DFT results

When a neutral native Ca interstitial (Caᵢ) in tetragonal CaPt₃P (I4mm) (relative to the pure elements, supercell of 25 atoms) is calculated with r²SCAN (remark: doubtful: the cell, or its vacuum, may be too small for this result), the defect formation enthalpy ΔH_f is 2.5 eV.
We ran r²SCAN on a neutral missing Pd atom (VPd) in trigonal CaLaPd₂As₂ (P3̄m1) (24-atom simulation cell) and found that its average DOS within approximately ±0.4 eV of the Fermi level is 0.324 states/eV per atom.
When cubic Sr₂InSn(110) surface (Fm3̄m) (slab thickness = 11.3 Å) is calculated with r²SCAN (remark: doubtful), the average DOS within approximately ±0.2 eV of the Fermi level is 0.572 states/eV per atom.
When tetragonal VRh₈(100) surface (I4/mmm) (slab thickness = 8.0 Å) is calculated with PBEsol, the work function φ is 4.6 eV.
We ran PET-OMat-S (machine-learned potential) on a neutral In vacancy in FeNi2InC (P4/mmm) (30-atom cell, from the pure elements) (remark: not the ground state) and found that its defect formation enthalpy ΔH_f is 1.7 eV.
We ran SevenNet-0+D3(BJ) (machine-learned potential) on a neutral missing P atom (VP) (next to 4 Al) in hexagonal GaAl₂P₃ (P6₃mc) (relative to the pure elements, supercell of 36 atoms) and found that its defect formation enthalpy ΔH_f is 3.7 eV.
We ran PET-OMAD-S (machine-learned potential) on orthorhombic Au₃Sb₂(010) surface (Ibam) (slab thickness = 22.7 Å) and found that its surface energy γ is 0.5 J m⁻².
When a Br-on-S substitution (BrS) (next to 2 Cu and 2 Ge) in orthorhombic Cu₂GeS₃ (Imm2) (site fraction 1/15) is calculated with r²SCAN, the a-axis lattice constant is 3.872 Å, the b lattice parameter is 11.13 Å, the unit-cell edge length c is 5.237 Å, the ⟨d_NN⟩ (dopant site, 4-fold coordination) is 2.709 Å and the change in average atomic volume is 2.802 %.
When rhombohedral Co₂Al₃(101̄1) surface (R3̄m) (slab thickness = 9.4 Å) is calculated with r²SCAN, the calculated electronic band gap is 0.0 eV.
We ran r2SCAN+rVV10 on a neutral Ni-on-Fe antisite (NiFe) (next to 4 B, 8 Co, 2 Fe and 1 Ni) in orthorhombic Fe₃Co₄NiB₄ (Cmm2) (36-atom simulation cell) and found that its average DOS within approximately ±0.4 eV of the Fermi level is 0.545 states/eV per atom, its spin polarisation of the electronic states near the Fermi level is -51.81 %, its total magnetization of the cell is 35.99 μ_B and its largest local magnetic moment (spin contribution) is 2.586 μ_B.
We ran MACE-MPA-0 (machine-learned potential) on tetragonal Hf₄MnRh₃(110) surface (P4/mmm) (slab thickness = 9.1 Å) and found that its surface energy γ is 1.6 J m⁻².
We ran PBEsol on a Sb-on-Bi substitution (SbBi) in rhombohedral LuBiO₃ (R3c) (12.5% Sb doping) and found that its calculated maximum gap around the Fermi energy is 2.823 eV and its calculated electronic gap between occupied and empty levels is 2.823 eV.
When a neutral missing Au atom (VAu) (site 3 of 4) in tetragonal CaAu₄Al₈Si (P4mm) (relative to the pure elements, supercell of 28 atoms) is calculated with PBEsol, the defect formation enthalpy ΔH_f is 2.9 eV.
We ran MACE-MPA-0 (machine-learned potential) on monoclinic KBr₂ (C2/m) and found that its volume is 45 Å³ per atom.
When monoclinic IrBiSe(010) surface (P2₁/c) (slab thickness = 9.5 Å) is calculated with r²SCAN, the work function φ is 4.6 eV.
We ran EAM (force field) on trigonal CoNiCu₄ (P3m1) and found that its K_0 is 140 GPa.
We ran r²SCAN on orthorhombic WCrO₄ (Cmmm) (remark: not the ground state) and found that its calculated electronic band gap is 0.0 eV.
We ran PBEsol on the (100) surface of YbNi2P2 (I4/mmm) (9.6 Å film) and found that its surface energy γ is 1.7 J m⁻².
We ran WC on the (010) surface of MgCdS2 (Pmmn) (7.9 Å film) and found that its electron affinity (EA) is 4.2 eV.
When a Be-on-Al substitution (BeAl) (next to 2 As and 2 P) in tetragonal InAl₃P₂As₂ (P4̄m2) (site fraction 1/12) is calculated with r²SCAN (remark: doubtful), the total magnetization of the cell is 0.406 μ_B and the largest local magnetic moment (spin contribution) is 0.055 μ_B.
We ran BEEF-vdW on V substituting for Nb (site 2 of 3) in Nb5Ir4Zn (P4/mmm) (1 in 20) and found that its average DOS within approximately ±0.4 eV of the Fermi level is 0.837 states/eV per atom.
When a (101̄0) surface slab of Ag₂CrO₂ (ca. 10 Å thick, outermost silver exchanged for gold) is calculated with r²SCAN, the average DOS within approximately ±0.2 eV of the Fermi level is 0.242 states/eV per atom, the spin polarisation of the electronic states near the Fermi level is 63.20 % and the largest local magnetic moment (spin contribution) is 2.506 μ_B.
When tetragonal CuBO₂(110) surface (I4̄2d) (slab thickness = 12.2 Å) is calculated with HSE06, the E_vac − E_VBM is 5.8 eV.
We ran r²SCAN on Y₂C electride(112̄0) surface (slab thickness = 7.1 Å) and found that its mean NN distance is 2.288 Å, its vertical distance between the film's topmost and bottommost nuclei is 5.408 Å and its shortest interatomic contact is 2.279 Å.
We ran revTPSS on cubic LaPd₄Hg (F4̄3m) and found that its average DOS within approximately ±0.4 eV of the Fermi level is 0.407 states/eV per atom.
We ran PBEsol on tetragonal NaHgPS₄(100) surface (I4̄) (slab thickness = 6.3 Å) and found that its surface energy γ is 0.1 J m⁻².
When orthorhombic AuAg(001) surface (Pmma) (slab thickness = 5.0 Å) is calculated with HSE06, the calculated electronic band gap is 0.0 eV.
We ran PBEsol+DMFT on a Ru-on-Fe substitution (RuFe) in B2 FeAl (site fraction 1/16) and found that its maximum long-time d-shell magnetic moment in the paramagnetic phase is 0.812 μ_B and its largest instantaneous d-shell magnetic moment is 1.833 μ_B.
We ran LDA on a neutral native O interstitial (Oᵢ) in monoclinic MgAgSe₂O₆ (C2/m) (relative to the pure elements, supercell of 30 atoms) and found that its defect formation enthalpy ΔH_f is -0.3 eV.
We ran r2SCAN+rVV10 on the (110) surface of Pd4AgO8 (C2/m) (15.6 Å film) (remark: doubtful: it includes the strain energy of another functional's geometry) and found that its surface energy γ is 1.2 J m⁻².
When Au substituting for W in WGe2 (I4/mmm) (1 in 9) is calculated with r²SCAN, the a-axis lattice constant is 3.348 Å, the unit-cell edge length c is 8.244 Å, the ⟨d_NN⟩ (dopant site, 10-fold coordination) is 2.789 Å and the change in average atomic volume is 2.231 %.
We ran vdW-DF-cx on a 2D sheet of tetragonal Ni₅GaSe₂ (I4/mmm) (number of layers: 1) and found that its average DOS within approximately ±0.2 eV of the Fermi level is 0.498 states/eV per atom.